First-principles data

r2SCAN meta-GGA predicts that ordered LiHf₀.₅Ti₀.₅Al₂ (P4/mmm, no. 123) has a D_calc of 4.52 g/cc, a formation energy with respect to competing phases of 78 meV/atom, a cohesive energy (E_coh) of 3.86 eV/atom and a D(EF) of 0.52 per eV per atom. DD-r²SCANH with spin-orbit coupling predicts that Ba16TiOsW6O40 (P1) has a bandgap difference (lowest direct − fundamental, DD-r2SCANH) of 0.00 eV. r²SCAN+rVV10 predicts that ordered Cs₀.₅K₁.₅SnCl₄ (P1, no. 1) has a cell volume per atom of 30 A^3/atom. r2SCAN meta-GGA gives a neutral O vacancy in Ba3Sn2O7 (I4/mmm) (O-rich) an energy of formation of 4.5 eV.